First-principles data

crystal & case & theory & remark & shortest bond from adsorbate O to surface Ga [Å] & shortest hydrogen bond (O-H···O, from the adsorbate's H to the acceptor) [Å] & largest change in O-H bond length on adsorption [Å] \\
\hline
H2O on an a-InGaZnO4 surface with an OH density of 6.9 nm⁻² & non-dissociative adsorption, θ = 0.86 nm⁻² & r²SCAN+rVV10 & one small patch, and a learned potential made the glass; the surface is metastable, as it has a lower form & 2.19 & 1.62 & 0.044 \\